First-principles data

Within r2SCAN, a Zn atom (bonded to 5 O; 2.30 Å from the defect) at interstitial H (charge -1; as a hydroxyl; nearest metals Zn at 2.3 Å, Ga at 2.3 Å, In at 2.5 Å, Ga at 2.8 Å and In at 2.8 Å) in a-InGaZnO$_{4}$ obtained at a quenching rate of 3 K ps⁻¹ (remark: not checked against measurements; a learned potential made the glass; it may ionize in a larger cell; metals trap two of the electrons, and in HSE06 such forms are almost never as stable as charge +1; without the cell's charged background, about 0.2 eV higher per unit of positive charge; with the core hole its sign may differ) is found to have an initial-state Zn 1s binding-energy shift (relative to its element's mean in the defect-free film) of 0.23 eV and an initial-state Zn 1s binding-energy shift (relative to the same atom without the defect) of -0.15 eV. Within HSE06//r2SCAN+rVV10, a rearranged form of amorphous Al2O3 with OH, after adsorbing 3.6 HF per nm² (1.11 nm² cell) (remark: a rebuilt layer, which a real surface needn't reach; one patch of a glass that a learned potential made) is found to have a highest occupied level of the slab's upper half (relative to vacuum) of -7.24 eV and a lowest unoccupied level of the slab's upper half (relative to vacuum) of -1.49 eV. Within r2SCAN, tetragonal (P42/nmc) HfO2 with Al on 6.25% of the cation sites and compensating vacancies on 1.56% of the O sites (clamped to the polar phase's (111) plane at -1% biaxial strain, in its own lowest orientation, one quasi-random Hf30Al2O63 cell) (remark: the same calculation in r2SCAN+rVV10 missed its lab check; the tetragonal cell is distorted, and is tetragonal only on average) is found to have an energy relative to the polar Pca21 film of 11.4 meV per formula unit. A substitutional Nb dopant (NbSi) in silicon (net spin 0 μB at charge +1 and 1 μB at charge 0) was studied in HISS (remark: one vibration describes it poorly; such values missed their lab check), where its Huang Rhys factor (charge +1, from the geometry of charge 0) equals 11, its effective phonon energy (charge +1, along the +1/0 configuration coordinate) equals 16 meV, its Huang Rhys factor (charge 0, from the geometry of charge +1) equals 35, its effective phonon energy (charge 0, along the +1/0 configuration coordinate) equals 15 meV and its emission width at 0 K (electron capture at charge +1) equals 0.04 eV. Within r2SCAN+rVV10, initially bare Pt(111), after adsorbing 1.2 I per nm² (0.80 nm² cell) (remark: from a provisional projection; r2SCAN+rVV10's magnetism here may be an artefact) is found to have a mean I-Pt ICOHP (added I bonded to 3 Pt, in an fcc hollow) of -1.86 eV and a mean I-Pt bond order ICOBI (added I bonded to 3 Pt, in an fcc hollow) of 0.31. Within PBEsol, antimony substituted for silicon at the Σ11 (113)[1$\bar{1}$0] symmetrical tilt grain boundary in fluorite-structured NiSi$_{2}$ (one solute atom per 0.72 nm²) (remark: not checked against measurements) is found to have a Rice-Wang change in the work of separation per solute atom (negative if embrittling) (solute at its most stable site on either fracture surface) of -0.88 eV. gaseous CF3OH⁺ (doublet, cation of: trifluoromethanol) was studied in ωB97X-D3(BJ), where its shortest C-F bond length equals 1.270 Å, its longest C-F bond length equals 1.283 Å, its C-O distance equals 1.642 Å and its O-H distance equals 0.998 Å. the gas-phase dissociation V(OMe) → V + OCH3 was studied in CCSD(T)//ωB97X-D3(BJ) (remark: not checked against measurements; a ground state's spin is unsure), where its bond dissociation energy at 0 K equals 3.88 eV.